| crystal | system | functional | remark | change in the electron barrier on polarization switching (pointing away from the electrode minus toward it) [eV] | change in the electron barrier on polarization switching (pointing away from the electrode minus toward it, scaled to a thick film) [eV] | effective screening length [Å] |
|---|---|---|---|---|---|---|
| a shorted capacitor of wurtzite GaN (0001) between Zr-ended ZrB2(0001) electrodes | 8 cation planes thick, AlB2-type ZrB2 strained to fit the film, abrupt single-domain model | r2SCAN+rVV10 | this method missed its lab check; carriers spilled into the film in r2SCAN+rVV10, so barriers and fields reflect a pinned band edge, not the interface; includes any change in the interface's bonding | -1.67 | -1.57 | -0.052 |